First-principles data

formula & symmetry & system & method & result \\
\hline
akimotoite (MgSiO3) & R-3 & substitutional Cu on the Si site, 1 out of 8 & r2SCAN+rVV10 & substitution energy 8.4 eV \\
hexagonal Ag2PdSn & P-6m2 & (11-20) facet, 9.0 Å thick film & r²SCAN & surface energy per unit area 0.6 J/m2 \\